DFT results

- MgFeCo2 (space group Fm-3m, #225), species: Be: r2SCAN energy given off on taking up solid Be 0.36 eV per Be atom, weight gain in the first step of beryllium uptake 4.2 %